Computed values

Mg2GeSiN4 [Pmn21, no. 31]
functional: r²SCAN
wavenumber of the most intense infrared band: 696 1/cm
band strength A of the most intense IR absorption: 1269 km/mol
total integrated IR intensity: 7710 km/mol
wavenumber of the highest-lying longitudinal polar phonon: 959 1/cm

calcium fluoride phosphate [P63/m, no. 176]
functional: r²SCAN
wavenumber of the most intense infrared band: 1034 1/cm
band strength A of the most intense IR absorption: 4429 km/mol
total integrated IR intensity: 12723 km/mol
wavenumber of the highest-lying longitudinal polar phonon: 1128 1/cm

lutetium titanium oxide (Lu2Ti4O11) [C2/c, no. 15]
functional: r²SCAN
wavenumber of the most intense infrared band: 194 1/cm
band strength A of the most intense IR absorption: 3117 km/mol
total integrated IR intensity: 23898 km/mol
wavenumber of the highest-lying longitudinal polar phonon: 820 1/cm

Si2SeS3 [Cm]
functional: r²SCAN+rVV10 and r²SCAN
wavenumber of the most intense infrared band: 457 1/cm
band strength A of the most intense IR absorption: 1577 km/mol
total integrated IR intensity: 2200 km/mol
wavenumber of the highest-lying longitudinal polar phonon: 606 1/cm